the gas-phase ion-pair formation e⁻ + (CH2SiH3)2 → SiH3CH2CH2⁺ + SiH3⁻ + e⁻, parent molecule: 1,4-disilabutane; r2SCAN-D4//ωB97X-D3(BJ) (remark: not checked against measurements); thermochemical reaction threshold ΔE(0 K): 9.09 eV
gas-phase DEA reaction HfOCl2 + e⁻ → HfOCl⁻ + Cl; ωB97M-V//ωB97X-D3(BJ) (remark: not checked against measurements); thermochemical reaction threshold ΔE(0 K): 3.04 eV
β-Ga2O3 (C2/m) with Si on 8.33% of the Ga sites (3.2×10²¹ cm⁻³), periodic array of neutral dopants, site beside 4 O, at the undoped r2SCAN lattice, no spin-orbit coupling; TASK on r2SCAN geometries (remark: not checked against measurements); v_doped/v_undoped (band velocity at the Fermi surface, supercell folding corrected): 0.98; unfolded spectral weight at the Fermi level: 95 %; Si character of the band at the Fermi surface: 1.4 %; pre-doping band weight on the replaced atom at EF: 4.0 %
yttrium–tin neutral-atom pair in isolation, most stable electronic state found; scalar-relativistic r2SCAN; excitation energy from the lowest to the next electron configuration found at 0.3 Å: 0.38 eV; excitation energy from the lowest to the next electron configuration found at 0.4 Å: 0.68 eV; excitation energy from the lowest to the next electron configuration found at 0.45 Å: 0.63 eV; excitation energy from the lowest to the next electron configuration found at 0.5 Å: 0.87 eV; excitation energy from the lowest to the next electron configuration found at 0.6 Å: 0.19 eV; excitation energy from the lowest to the next electron configuration found at 0.7 Å: 0.39 eV
nickel monoaluminide [Pm-3m], Cl_Ni center; RPBE (remark: not checked against measurements); formation energy relative to the most stable Cl site in the extreme Ni-rich limit, where a native defect has zero formation energy: 0.66 eV; formation energy relative to the most stable Cl site in the extreme Al-rich limit, where a native defect has zero formation energy: 0.00 eV; formation energy relative to the most stable Cl site, at the midpoint of the chemical potential range: 0.00 eV
gas-phase dissociation PCl2(NHtBu)⁺ → PCl(NHtBu) + Cl⁺; ωB97M-V//ωB97X-D3(BJ) (remark: not checked against measurements; the ion is at best metastable); ΔE_diss(0 K): 7.91 eV
tetragonal (P42/nmc) HfO2 co-doped with 6.25 at.% Lu and 6.25 at.% Nb (cation basis), zero stress, one Hf28Lu2Nb2O64 special quasirandom structure (SQS); LDA (remark: not checked against measurements; the cell is held, and may deform if free); one third of the trace of the optical dielectric tensor: 5.29
orthorhombic Pca2_1 ZrO2 with Al and Ti on 12.5% and 6.25% of the cation sites and compensating V_O on 3.12% of the O sites, zero stress, one Zr26Al4Ti2O62 special quasirandom structure (SQS); r2SCAN+rVV10 (remark: not checked against measurements); computed E_gap (counting any defect levels): 3.21 eV
alpha-Al2O3 [R-3c], Nb on Al's site; DD-RSH-CAM; zero-phonon line for electron capture in charge state +2: 5.36 eV; Franck–Condon relaxation energy on electron trapping by the +2 charge state: 1.35 eV; average phonon energy ⟨ħω⟩ for electron trapping at a defect of charge +2: 100 meV; lower limit of the Huang-Rhys parameter for electron capture at q = +2: 13.4; classical ΔEb for nonradiative electron capture at charge +2: 2.99 eV; luminescence peak if a centre of charge +2 captures an electron radiatively: 4.01 eV
amorphous oxide with a metal composition of In:Ga:Zn = 1:1:2, O atom (bonded to 1 Ga and 2 Zn; 3.22 Å from the defect) at interstitial H (charge +1; as a hydroxyl; nearest metals Ga at 2.4 Å, Ga at 2.6 Å, In at 2.8 Å, Zn at 3.1 Å and In at 3.3 Å); r2SCAN (remark: not checked against measurements; a learned potential made the glass; without the cell's charged background, about 0.2 eV higher per unit of positive charge; with the core hole its sign may differ); O 1s XPS binding energy shift (initial-state approximation) referenced to the mean of all O sites in the defect-free film: -0.43 eV; ΔEB(O 1s, initial state) with respect to the same site in the defect-free cell: 0.08 eV
oxygen–niobium neutral-atom pair in isolation, most stable electronic state found; scalar-relativistic r2SCAN; excitation energy from the lowest to the next electron configuration found at 0.15 Å: 0.64 eV; excitation energy from the lowest to the next electron configuration found at 0.3 Å: 0.48 eV; excitation energy from the lowest to the next electron configuration found at 0.35 Å: 0.38 eV; excitation energy from the lowest to the next electron configuration found at 0.4 Å: 0.64 eV; excitation energy from the lowest to the next electron configuration found at 0.45 Å: 0.84 eV; excitation energy from the lowest to the next electron configuration found at 0.5 Å: 0.82 eV
rutile-phase TiO2 containing 2 Y and 1 W in place of Ti atoms per 8 formula units, energetically preferred among the configurations studied, mechanically free, space group No. 44 (Imm2); PBEsol (remark: not checked against measurements); lowest optical phonon frequency ω(Γ) for the 24-atom cell with no LO-TO correction: 46 cm-1; highest Γ-point optical phonon frequency (24-atom cell, without LO-TO splitting): 908 cm-1
the gas-phase reaction RuO4 + Si(OH)(NH2)3 → RuO3(OSi(NH2)3)(OH), second reactant: a molecular model of a silanol on nitride; surface modeled: silicon nitride; r2SCAN-D4//ωB97X-D3(BJ) (remark: not checked against measurements); activation enthalpy ΔH‡ at 298 K for the singlet pathway from isolated reactants: 90.5 kJ/mol
orthorhombic Hf0.5Zr0.5O2 between TiN(111) electrodes with 5.6 more O per nm², Ti atom (bonded to 1 H at 1.74 Å and 5 N at 2.14 to 2.20 Å; bonded to the added H; 2.3 Å into the electrode from the electrode's outer plane that the polarization points towards) at interstitial H (2.6 Å into the electrode from the electrode's outer plane that the polarization points towards) in a stack; PBEsol ΔSCF on r2SCAN geometries (remark: atoms' shifts narrowly missed their lab check; one small model of the interface; the oxide has a head-to-head domain wall); ΔEB(Ti 2p) relative to the same atom in the defect-free system: -0.05 eV; Ti 2p initial-state shift referenced to the same atom without the defect: -0.08 eV; final-state relaxation contribution to the Ti 2p BE shift vs. the same atom with no defect: 0.03 eV
Si27C18O45H54 supercell representing low-k OSG (SiCOH) with 2 terminal methyls per 3 Si, one HF molecule, static, min.-energy site, 1 cell, d(center–nearest atom) = 2.12 Å in pristine glass, min. contact d(H···O) = 1.59 Å; r2SCAN+rVV10 (remark: the glass is a bond-switching model); harmonic vibrational frequency of the guest's highest mode with the glass atoms frozen: 3320 cm-1; 2nd highest harmonic eigenfrequency of the guest with the glass immobilised: 870 cm-1; rigid-host harmonic frequency ω of guest mode 3 (in descending order of frequency): 760 cm-1; harmonic wavenumber ν̃ of the 4th highest guest mode in a rigid glass matrix: 210 cm-1; harmonic wavenumber ν̃ of the 5th highest guest mode in a rigid glass matrix: 110 cm-1; harmonic wavenumber ν̃ of the 6th highest guest mode in a rigid glass matrix: 70 cm-1
amorphous SiO2 with 4.1×10¹⁴ OH/cm², reaction O-H* + RuO4 → O-RuO3(OH)* at a full inhibitor layer of octylphosphonic acid (bound by OctPO3H2 + OH* → PC8H18O3* + H2O; 4.1 per nm²), less one molecule per cell,, supercell area 1.45 nm², p_gas = 10 Pa; transition-state theory on r2SCAN+rVV10 (remark: not checked against measurements; an unconfirmed saddle; one patch of a glass that a learned potential made; the product can fall back, so it assumes a further step that takes 1 s; the reference layer relaxed to a lower form; the slab has a lower form; with estimated vibrations); log10 of the net rate per site in s⁻¹ at 150 °C, ignoring competing reactions: -19.8; log10 of the net rate per site in s⁻¹ at 250 °C, ignoring competing reactions: -18.4; log10 of the net rate per site in s⁻¹ at 350 °C, ignoring competing reactions: -17.4